Q: What does hybrid DFT (HSE06) give for the (10-10) surface of YAgAl4Ge2 (R-3m) (6.1 Å film)?
A: The electron work function is 4.13 eV.

Q: What does r2SCAN+rVV10 give for a 2D sheet of Mn2S6Ta (C2/m) (2 ML)?
A: The electron work function is 5.35 eV.

Q: What does BEEF-vdW give for BaIrRhSi2(100) (I-4m2) (4.1 Å thick layer)?
A: The electron work function is 4.63 eV.

Q: What does hybrid DFT (HSE06) give for a (11-20)-cut slab of Ge2MoW (thickness ~10 Å, As replacing the outermost Ge atoms)?
A: The electron work function is 4.39 eV.

Task: estimate the HISS result for Ge2Zn2Zr(001) (Cmcm) (3.8 Å thick layer).
Answer: electron work function 4.40 eV

Task: estimate the DFT (PBEsol) result for lead substituting for antimony (3-fold site) in a sheet of Sb2Sc2Se3Te3 (12.5% Pb-doped) (remark: doubtful).
Answer: electron work function 4.89 eV

Q: What does hybrid DFT (HSE06) give for the (001) surface of MnGaGe (I4/mmm) (5.7 Å film) (remark: doubtful)?
A: The electron work function is 4.86 eV.

Q: What does DFT (r2SCAN) give for HfMgSn2(11-20) (R-3m) (8.3 Å thick layer)?
A: The electron work function is 3.87 eV.

Q: What does DFT (r2SCAN) give for AgInSr3(001) (Cmcm) (11.3 Å thick layer)?
A: The electron work function is 2.90 eV.

Q: What does hybrid DFT (HSE06) give for Al2InNi3(110) (P4/mmm) (4.1 Å thick layer)?
A: The electron work function is 4.60 eV.

Task: estimate the HISS result for CoGa4LaRh2(11-20) (R-3m) (10.4 Å thick layer).
Answer: electron work function 4.09 eV

Task: estimate the DFT (PBEsol) result for Bi2PdY6(10-10) (P-62m) (21.7 Å thick layer).
Answer: electron work function 3.21 eV

Q: What does MGGAC give for PtSc2Sn(010) (P2_1/m) (6.6 Å thick layer)?
A: The electron work function is 3.88 eV.

Q: What does hybrid DFT (HSE06) give for neutral antisite tin on the copper sublattice in a sheet of Br6Cu2Sn (36 atoms per supercell) (remark: doubtful: the step to a band edge, which was taken from another method's bands, may not hold here)?
A: The electron work function is 5.41 eV.

Q: What does DFT (r2SCAN) give for AuGe2Zr2(100) (P4/mbm) (6.8 Å thick layer)?
A: The electron work function is 3.43 eV.

Q: What does DFT (r2SCAN) give for tellurium(0001) (P3_121) (4.0 Å thick layer) (remark: doubtful)?
A: The electron work function is 4.34 eV.
In the lab, Te (P3121) shows a work function of 4.8 eV (approximate value).

Q: What does DFT (r2SCAN) give for the (010) surface of La2CoAg (P21/m) (8.9 Å film)?
A: The electron work function is 2.63 eV.

Task: estimate the r2SCAN+SOC result for Pt8W(001) (I4/mmm) (3.9 Å thick layer).
Answer: electron work function 5.53 eV

Task: estimate the DFT (r2SCAN) result for the (100) surface of CaAuCuGe2 (I-4m2) (10.6 Å film).
Answer: electron work function 4.15 eV

Task: estimate the hybrid DFT (HSE06) result for Rh2Ta(101) (I4_1/amd) (7.6 Å thick layer).
Answer: electron work function 4.26 eV

Q: What does DFT (LDA) give for BiLa2Te(101) (I4_1/amd) (11.6 Å thick layer)?
A: The electron work function is 3.52 eV.

Task: estimate the HISS result for GeNiPt5Si2(010) (Amm2) (5.8 Å thick layer).
Answer: electron work function 5.28 eV

Task: estimate the DFT (PBEsol) result for AsIn2Sb(100) (P4/nmm) (8.5 Å thick layer).
Answer: electron work function 4.52 eV

Task: estimate the r2SCAN+D3(BJ) result for a sheet of HfPtSe3Te (C2/m) (1 layer) (remark: doubtful).
Answer: electron work function 4.89 eV